| compound | system | method | remark | quadrupole coupling C_Q of ⁶⁷Zn [MHz] |
|---|---|---|---|---|
| InGaZnO4 in the amorphous state | Zn atom (bonded to 4 O at 1.95 to 2.04 Å), pristine, quenched model 6 | LAK on r²SCAN geometries | such values missed their lab check; a learned potential made the glass; the sign means little, as η is near 1 | -20.0 |